1. TaCu2AgSe4 [P-42m]: r2SCAN average volume per atom 25.0 A^3/atom